decomposition of adsorbed MoO(OH)Br$_{2}$ to adsorbed MoOBr$_{2}$ and OH over the Mo/N-terminated (001) surface of β-Mo$_{2}$N by optB88-vdW//rev-vdW-DF2 (remark: this method puts whole depositions too far uphill) => ΔE of reaction with adsorbates at infinite separation 0.87 eV
CHNH on Co(0001) by rev-vdW-DF2 => shortest C–Co bond length between adsorbate and surface 1.95 Å, shortest N–Co bond length between adsorbate and surface 2.03 Å, C–H bond length in the adsorbate 1.10 Å, C–N bond length in the adsorbate 1.38 Å, N–H bond length in the adsorbate 1.03 Å
a-Ga-Zn-O (cation ratio Ga:Zn = 5:1), O atom (bonded to 3 Ga at 1.90 to 1.98 Å), non-defective cell, melt-quench realization 2 by r2SCAN meta-GGA (remark: such values missed their lab check; a learned potential made the glass) => ¹⁷O QCC (C_Q) 5.86 MHz, electric field gradient asymmetry parameter 0.26
reaction Ti(NH2)CpCl* → TiCp(NH)Cl* + H* on N/Ti-terminated TiN(100) by harmonic transition-state theory on rev-vdW-DF2 (remark: this method missed its lab check on barriers) => log10 of the forward rate coefficient in s⁻¹ at 200 °C 3.2, log10 of the forward rate coefficient in s⁻¹ at 300 °C 4.8, log10 of the forward rate coefficient in s⁻¹ at 400 °C 6.0, log10(k$_{rev}$/s⁻¹) at 300 °C, per site at unit coverages 8.0
low-density amorphous InGaZnO$_{4}$ (5.53 g/cm³), Zn atom (bonded to 4 O; 3.25 Å from the defect) at interstitial H (charge -1; as H on metal; nearest metals Zn at 1.6 Å, In at 2.0 Å, Zn at 3.2 Å, Zn at 3.3 Å and In at 3.7 Å) by LAK on r2SCAN geometries (remark: such values missed their lab check; a learned potential made the glass; usually not the lowest form at this charge) => electric quadrupole interaction constant C_Q(⁶⁷Zn) 22.9 MHz
electron-induced dipolar dissociation of gaseous CH$_{3}$CHF$_{2}$ into H⁻ and CH$_{3}$CF$_{2}$⁺, parent molecule: 1,1-difluoroethane by B2GP-PLYP-D3(BJ)//ωB97X-D3(BJ) (remark: not checked against measurements) => thermochemical threshold at 0 K 11.42 eV
clean C54-TiSi$_{2}$(001) slab, C atom (bonded to 2 H, C and Al, and to Ti of the surface) of intact adsorbed AlEt3, adsorbate coverage of 0.64 per nm² by PBEsol ΔSCF on r2SCAN+rVV10 geometries (remark: not checked against measurements; the thin slab distorts; the surface is metastable, as it has a lower form) => core-level C 1s binding-energy shift (relative to C bonded to 2 H, C and Al in gaseous AlEt3, after adding the adsorbate-free surface's work function) -1.50 eV
one Ru adatom on strained Mo(110) (ε$_{xx}$ = ε$_{yy}$ = +1.5%) by transition-state theory on r2SCAN+rVV10 (remark: not checked against measurements) => hopping rate per path in the easiest direction at 25 °C 1.7 s⁻¹, hopping rate per path in the easiest direction at 100 °C 440 s⁻¹, hopping rate per path in the easiest direction at 250 °C 250000 s⁻¹, hopping rate per path in the easiest direction at 400 °C 8.4e+06 s⁻¹
AlN(0001) with 75% NH$_{2}$ and 25% NH$_{3}$ on the top-layer Al sites, C atom (bonded to 3 H and C; one of 2 alike) of intact adsorbed AlMe2(OiPr), adsorbate coverage of 1.00 per nm² by r2SCAN ΔSCF on r2SCAN+rVV10 geometries (remark: not checked against measurements; the slab has an unscreened polarization field) => C 1s binding energy minus that of C bonded to 3 H and one C in gaseous AlMe2(OiPr) -1.48 eV, initial-state part of the C 1s shift (relative to C bonded to 3 H and C in gaseous AlMe2(OiPr)) -0.50 eV, final-state (screening) part of the C 1s shift (relative to C bonded to 3 H and C in gaseous AlMe2(OiPr)) -0.98 eV
wz-GaN:Li,Si with 8.33% Li and 16.7% Si as percentages of all cation sites, stress-free, Ga$_{36}$Si$_{8}$Li$_{4}$N$_{48}$ SQS supercell, one configuration by HSE06 hybrid DFT (remark: not checked against measurements) => kt2 (electromechanical coupling) 1.7 %
F on O's site in a stack of monoclinic ZrO$_{2}$(010) between TiN(001) electrodes with 5.5 more O per nm², in m-ZrO$_{2}$, 7.3 Å from the outermost atomic plane of the electrode at interface 1, coordinated by 3 Zr, 9.2×10¹³ cm⁻² by LAK (remark: one site in one model; not checked against measurements) => E^f at E$_{F}$ of the metal electrode, vs. F$_{2}$ and O$_{2}$ molecules -0.42 eV
ZrSb$_{2}$ (space group Pnnm, no. 58), relaxed using the r2SCAN functional, c the shortest axis and b the longest by HSE06 + Boltzmann transport with a constant mean free path (remark: not checked against measurements) => transverse orbital magnetoresistance ratio averaged over three axes for field times mean free path of 100 T nm 3.5 %, transverse orbital magnetoresistance ratio averaged over three axes for field times mean free path of 1000 T nm 110 %, ordinary (orbital) longitudinal magnetoresistance averaged over three axes at a field–mean-free-path product of 100 T nm 1.1 %, ordinary (orbital) longitudinal magnetoresistance averaged over three axes at a field–mean-free-path product of 1000 T nm 16 %
monoclinic HfO$_{2}$ (space group P2$_{1}$/c, no. 14), Ta in an interstitial position (Ta$_{i}$), in the q = -1 charge state by r2SCAN meta-GGA => Bader charge on a single Hf atom at 2.8 Å from the defect centre, the higher of 2 distinct values there 2.49 e, q$_{Bader}$(Hf) for one atom 3.0 Å from the defect center (lower of 2 distinct values at this distance) 2.48 e, Bader charge on a single Hf atom at 3.0 Å from the defect centre, the higher of 2 distinct values there 2.55 e, Bader atomic charge at a single O site (distance to defect centre: 3.1 Å) -1.36 e, Bader atomic charge at a single Hf site (distance to defect centre: 3.3 Å) 2.64 e, Bader atomic charge at a single O site (distance to defect centre: 3.4 Å) -1.36 e
Si–Ir pair (neutral atoms, isolated), energies in the center-of-mass system, collision at zero impact parameter, lowest state found by scalar-relativistic CCSD(T) (remark: not checked against measurements) => distance of closest approach at 1000 eV 0.571 Å
O vacancy in an Mo(110)-electrode stack of (010) m-HfO$_{2}$ holding 5.6 more O per nm², in m-HfO$_{2}$, 9.8 Å from the outermost atomic plane of the electrode at interface 1, coordinated by 3 Hf, 9.4×10¹³ cm⁻² by LAK (remark: one site in one model; not checked against measurements) => formation energy at the metal gate Fermi level, chemical potential from O$_{2}$ molecules 6.76 eV, scavenging energy for moving this site's O to an interstitial site inside the electrode (negative = favourable) 6.10 eV, ΔE(O: this site → nearer interface), negative if favorable 2.95 eV
shorted BaTiO$_{3}$-based FeCAP (P4mm phase, (001) orientation) with Fe(001) electrodes, 17 cation planes thick, ending in BaO, bcc Fe strained to fit the film, abrupt single-domain model, planes counted from the interface that the polarization points away from by r2SCAN+rVV10 (remark: not checked against measurements) => DOS at the Fermi level in cation layer 13 0.0097 per eV per cation, DOS at the Fermi level in cation layer 14 0.80 per eV per cation, DOS at the Fermi level in cation layer 15 0.0089 per eV per cation, DOS at the Fermi level in cation layer 16 0.65 per eV per cation, DOS at the Fermi level in cation layer 17 0.018 per eV per cation
vapor-phase conversion of HfCl$_{4}$ to Hf(N(CH$_{3}$)$_{2}$)Cl$_{3}$ by ligand exchange with SiH$_{3}$N(CH$_{3}$)$_{2}$ (byproduct SiH$_{3}$Cl) by PW6B95-D3(BJ)//ωB97X-D3(BJ) (remark: not checked against measurements) => enthalpy change of the reaction at 298 K 21.9 kJ/mol
Ta (space group Im$\bar{3}$m, no. 229), unsupported (110) film with a thickness of 3.98 nm, made, 17-atomic-layer-thick film by r2SCAN meta-GGA (remark: not checked against measurements) => energy per atom relative to the bulk crystal at 0 K 0.145 eV/atom, energy relative to bulk, normalised to the nominal surface area (T = 0 K) 2.54 J/m2
gaseous CF3COF, name: trifluoroacetyl fluoride by r2SCAN-D4//ωB97X-D3(BJ) => adiabatic ionization potential 11.82 eV
a-In-Zn-O (cation ratio In:Zn = 1:5), Zn atom (bonded to 4 O at 1.94 to 1.98 Å) (the lower in coupling of 2 such), non-defective cell, melt-quench realization 1 by r2SCAN meta-GGA (remark: such values missed their lab check; a learned potential made the glass) => electric quadrupole interaction constant C_Q(⁶⁷Zn) -11.3 MHz, electric field gradient asymmetry parameter 0.33
gaseous Zr(OtBu)2, name: bis(tert-butoxo)zirconium by ωB97M-V//ωB97X-D3(BJ) (remark: spin-contaminated) => electronic energy difference (triplet minus singlet) 0.15 eV
α-cristobalite SiO$_{2}$(101) with a surface F concentration of 4.9 × 10¹⁴ atoms/cm², etch step (*O)2SiF2 + ClF3(g) → (*O)SiF3 + *OClF2 (ClF3 breaking the Si-O back bond; once the site has reacted with 1 HF), simulation cell of 1.63 nm² by HSE06-D3(BJ)//r2SCAN+rVV10 with a ωB97M-V cluster correction (remark: not checked against measurements; other bonds change too) => energy of reaction (infinitely separated reactants to product) -0.13 eV
Si$_{0.5}$Ge$_{0.5}$(100)-(2×1):H (one H per dimer atom), etch step (*GeH)(*Si)2Si(OH) + H2O(g) → (*Si)2Si(OH)2 + *GeH2 (H2O breaking the Si-Ge dimer bond), silicon atom with starting bonds of 1.66 Å to oxygen, 2.35 and 2.36 Å to silicon and 2.47 Å to germanium, losing the 2.47 Å bond, 1.22 nm² simulation cell by r2SCAN+rVV10 (remark: this method missed its lab check on barriers; one random arrangement of the alloy) => activation energy from the adsorbed state 1.13 eV, E(TS) − E(separated reactants) 0.66 eV, back-reaction barrier 1.69 eV
YPdZn (space group P$\bar{6}$2m, no. 189), r²SCAN geometry by HSE06 hybrid DFT => v$_{F}$ (Fermi-surface average) 4.93 ×10⁵ m/s
(0001)-oriented β-Si$_{3}$N$_{4}$ covered by NH$_{2}$ and NH species at respective areal densities of 6.0 and 6.0 per nm², etch step (*N)2(*NH)SiF + HF(g) → (*N)2SiF2···*NH2 (HF adding across the Si-N back bond (to *NH); biaxially strained by -2%), simulation cell of 1.44 nm² by r2SCAN+rVV10 (remark: not checked against measurements) => adsorption energy E$_{ads}$ before reaction (negative = exothermic) -0.52 eV, energy of reaction (infinitely separated reactants to product) 0.14 eV
gaseous Ti(CH3)2Cp2, partial pressure 10 Pa in 100 Pa of N$_{2}$ by unimolecular rate theory on ωB97M-V//PBE0-D3(BJ) (remark: this method missed its lab check on main-group rates) => log10 of an upper bound on the summed rates of all one-step unimolecular decomposition channels in s⁻¹ at 100 °C -3.8, log10 of an upper bound on the summed rates of all one-step unimolecular decomposition channels in s⁻¹ at 200 °C 1.0, log10 of an upper bound on the summed rates of all one-step unimolecular decomposition channels in s⁻¹ at 300 °C 4.1, log10 of an upper bound on the summed rates of all one-step unimolecular decomposition channels in s⁻¹ at 400 °C 6.0, temperature for an upper-limit total one-step unimolecular decomposition rate of 0.01 s⁻¹ 130 °C
monoclinic (P21/c) HfO2 with Al on 6.25% of the cation sites and compensating vacancies on 1.56% of the O sites, clamped to the polar phase's (001) plane at -3% biaxial strain, in its own lowest orientation, one quasi-random Hf30Al2O63 cell by DFT-LDA (remark: not checked against measurements) => energy difference from the polar Pca2_1 film, E − E$_{film}$(Pca2_1) -38.3 meV per formula unit
(01$\bar{1}$2) facet of InF$_{3}$, reaction InH* + 2 F* → In vacancy + InHF2(g) at a top In atom (originally bonded to 6 F), surface area of 1.17 nm² per cell by r2SCAN+rVV10 (remark: not checked against measurements; a state may be metastable) => etch product desorption energy 3.82 eV
Sn on Ga's site with added H near the interface of amorphous HfO2 on amorphous InGa3Zn2O8, 2.6 Å into the amorphous InGa3Zn2O8 from interface 1 by HISS (remark: one site in one model; includes a wider rearrangement of the stack; not checked against measurements) => energy released on binding a free H atom, with the Fermi level at the valence-band maximum of amorphous InGa$_{3}$Zn$_{2}$O$_{8}$ 7.04 eV, hydrogen binding energy (positive when bound, relative to the free atom) for a midgap Fermi level in amorphous InGa$_{3}$Zn$_{2}$O$_{8}$ 5.13 eV, binding energy E$_{b}$ referenced to an isolated H atom, positive for a bound state, for the Fermi level at the conduction band minimum of amorphous InGa$_{3}$Zn$_{2}$O$_{8}$ 3.23 eV
Mg at the Σ5 (001) twist grain boundary in fcc Cu, 1.56 solute atoms per nm² by DFT (PBEsol) (remark: the same calculation in r2SCAN missed its lab check) => minimum segregation energy over all sites, relative to the most stable bulk Cu site (negative if bound) -0.50 eV
inward diffusion of B at the Al-terminated Al3Ta(110) surface, 1.4 B atoms/nm², from its most stable site on the surface to that up to 2.15 Å deep by BEEF-vdW + harmonic transition-state theory on rescaled rev-vdW-DF2 geometries and vibrations (remark: not checked against measurements; a lower route may have been missed; the saddle leads to a state with a displaced host atom) => base-10 logarithm of the rate constant in s⁻¹ at 200 °C 8.1, base-10 logarithm of the rate constant in s⁻¹ at 300 °C 9.0, base-10 logarithm of the rate constant in s⁻¹ at 400 °C 9.6
electron-induced dipolar dissociation of gaseous CHBrI$_{2}$ into H⁻ and CBrI$_{2}$⁺ by PBE0-D3(BJ)//ωB97X-D3(BJ) (remark: not checked against measurements) => thermochemical threshold at 0 K 10.72 eV